Calculated properties

According to r2SCAN, Fe2IrPd2Pt2 (C2/m, monoclinic) has a formation enthalpy of -0.13 eV atom⁻¹. According to r2SCAN, Au2Ba3Sn2 (C2/m, monoclinic) has an electron occupation of the 5p subshell per tin atom of 3.6 and a band center ε_5p − E_F of occupied Sn states of -1.47 eV. According to r2SCAN, GaInMgZr (Pmmm, orthorhombic) has an electric field gradient V_zz at Ga of 8.35 ×10²¹ V/m², a gallium electric field gradient (EFG) asymmetry parameter of 0.73, a magnitude of e²qQ/h at the Ga site of 34.5 MHz and a highest nuclear quadrupole resonance frequency of gallium of 18.7 MHz. At the r2SCAN level, Au3GeSn2 (Cmc21, orthorhombic) shows a bare conduction-electron plasma energy E_p of 4.68 eV, a minimum unscreened plasma energy over polarizations of 4.24 eV, an energy of the lowest plasmon mode of 11.22 eV, a plasmonic FOM (−Re ε/Im ε) at 633 nm of 0.50, a solar absorptance of an opaque sample of 29 % and a light transmittance τ_v of a 10 nm layer of 16 %. At the r²SCAN+rVV10 level, C10H8N2O2 (C2/c, monoclinic) shows an electron occupation of the 2p subshell per nitrogen atom of 2.4 and a centre of gravity of the occupied N 2p states with respect to the top of the valence band of -6.99 eV. According to r2SCAN, MgRu6Zr5 (Immm, orthorhombic) has a shear modulus of 87.4 GPa, a Young's modulus (Y) of 227 GPa, a Poisson's ratio (μ) of 0.30, a calculated density of 8.90 g/cm³, a bulk modulus under hydrostatic loading of 185 GPa and a universal anisotropy factor A_U of 0.27. At the r2SCAN level, AsMn2NY (Cmcm, orthorhombic) shows a net magnetization of 0.00 μB per atom. According to r2SCAN, Ba2Pd4CuSb3 (P-4m2) has an electric field gradient V_zz at Ba of 2.03 ×10²¹ V/m², a barium electric field gradient (EFG) asymmetry parameter of 0.22, a magnitude of e²qQ/h at the Ba site of 11.6 MHz, a highest nuclear quadrupole resonance frequency of barium of 5.85 MHz, an electric field gradient V_zz at Cu of 3.34 ×10²¹ V/m² and a copper electric field gradient (EFG) asymmetry parameter of 0.00. At the r2SCAN level, Ru3TaZr2 (Cmmm, orthorhombic) shows a 450 nm reflectance of 51 %, a 550 nm reflectance of 51 %, a 633 nm reflectance of 51 % and a 650 nm reflectance of 51 %. According to r²SCAN+rVV10, As3Cd2I (C2/c, monoclinic) has an electric field gradient V_zz at Cd of -13.9 ×10²¹ V/m², a cadmium electric field gradient (EFG) asymmetry parameter of 0.70, an electric field gradient V_zz at I of -20.7 ×10²¹ V/m², an iodine electric field gradient (EFG) asymmetry parameter of 0.12, a magnitude of e²qQ/h at the I site of 345 MHz and a highest nuclear quadrupole resonance frequency of iodine of 103 MHz. According to r2SCAN, NbNi9Si2 (P4/mmm, tetragonal) has an ε″ (interband, 0.5 eV) of 29, an ε″ (interband, 0.75 eV) of 61, an ε″ (interband, 1 eV) of 52, an ε″ (interband, 1.25 eV) of 54, an ε″ (interband, 1.5 eV) of 53 and an ε″ (interband, 2 eV) of 29. At the r2SCAN level, MnIrGa (Pnma) shows a largest local spin moment inside an integration sphere of 3.74 Bohr magnetons and an energy by which the best altermagnetic configuration is favored over the best non-altermagnetic one of -17 meV per magnetic atom. According to r²SCAN+rVV10, AgIn5Te8 (P-42m, tetragonal) has a K/G of 2.05, a longitudinal sound velocity of 2.90 km s⁻¹, a transverse speed of sound of 1.58 km s⁻¹, an average sound velocity of 1.76 km s⁻¹, a characteristic Debye temperature Θ of 160 K and a minimum lattice thermal conductivity of 0.32 W/(m·K). At the r2SCAN level, Ga3Ge4La2 (Cmce, orthorhombic) shows a bare conduction-electron plasma energy E_p of 3.33 eV, a minimum unscreened plasma energy over polarizations of 1.29 eV, an energy of the lowest plasmon mode of 14.13 eV, a plasmonic FOM (−Re ε/Im ε) at 633 nm of 0.12, a solar absorptance of an opaque sample of 34 % and a light transmittance τ_v of a 10 nm layer of 13 %. According to r2SCAN, Ga4Hf3Mn2 (C2/m, monoclinic) has a shortest Mn–Ga bond length of 2.49 Å and a shortest Hf–Ga bond length of 2.82 Å. At the r2SCAN level, CSbTi3 (Cmcm, orthorhombic) shows a bare conduction-electron plasma energy E_p of 2.95 eV, a minimum unscreened plasma energy over polarizations of 2.31 eV, an energy of the lowest plasmon mode of 18.84 eV, a solar absorptance of an opaque sample of 48 %, a light transmittance τ_v of a 10 nm layer of 31 % and a width of the photon-energy range with hyperbolic dispersion of 0.00 eV.